DFT results

- Sc₃HfIrPt₃BiSb₃ (space group R3m): DFT-r2SCAN cell volume per atom 21.6 Å^3/atom
- Ni₂In₂O₅ (space group C2/m): r2SCAN+U theoretical density 6.78 g/cm^3, signed distance to the hull of all other phases (positive above) 97 meV per atom